Computed values

crystal  space group  case  theory  result
CH3N3O2Se  P-1  under an applied pressure of 4 GPa  r2SCAN+D3(BJ)  longest N–X distance (X = first-shell neighbor) 1.228 Å; volume strain ε_V -14.25 %
C7H5Br2NO2  P-1  under an applied pressure of 4.5 GPa  HSE06+D3  longest N–X distance (X = first-shell neighbor) 1.362 Å; volume strain ε_V -19.41 %
LaMn2Si2N  Cmmm  uniaxial strain ∥ [100]: -1%  PBEsol  longest N–X distance (X = first-shell neighbor) 1.967 Å; mean transverse normal strain 0.194 %
Ta3N5  Cmcm  +1.5% uniaxial strain along [100]  r²SCAN  longest N–X distance (X = first-shell neighbor) 2.262 Å; mean transverse normal strain -0.517 %
Sr3N2  C2/m  uniaxial strain ∥ [100]: +3%  r²SCAN  longest N–X distance (X = first-shell neighbor) 3.013 Å; mean transverse normal strain -1.077 %
C4H5N2O3P  P21/c  under an applied pressure of 3 GPa  r2SCAN+D3(BJ)  longest N–X distance (X = first-shell neighbor) 1.341 Å; volume strain ε_V -14.95 %
Hf2TiCrN4  Pmm2  -0.8% biaxial strain parallel to (100)  PBEsol  longest N–X distance (X = first-shell neighbor) 2.246 Å; out-of-plane strain normal to (100) 0.483 %
C14H14N4O4  P-1  +4.5% biaxial strain parallel to (100)  HSE06+D3  longest N–X distance (X = first-shell neighbor) 1.415 Å
C4H5N3O5  P-1  -  r2SCAN+D3(BJ)  longest N–X distance (X = first-shell neighbor) 1.353 Å
C2N2S  Pbca  +1% biaxial strain parallel to (100)  r2SCAN+D3(BJ)  longest N–X distance (X = first-shell neighbor) 1.157 Å; out-of-plane strain normal to (100) -0.770 %
LaHfNO2  Pmma  under an applied pressure of 5 GPa  r²SCAN  longest N–X distance (X = first-shell neighbor) 2.037 Å; volume strain ε_V -2.509 %
C18H4I4N4S4  P-1  at 2 GPa  r2SCAN+rVV10  longest N–X distance (X = first-shell neighbor) 1.364 Å; volume strain ε_V -10.44 %